Computed values

According to LAK on r²SCAN geometries, a Zn atom (bonded to 4 O at 1.90 to 2.20 Å) in amorphous Ga-Zn mixed oxide with a molar Ga-to-Zn ratio of 1:2 (quenched, defect-free, sample ID 3) (remark: such values missed their lab check; a learned potential made the glass) has a nuclear quadrupole coupling constant C_Q of ⁶⁷Zn of 21.7 MHz.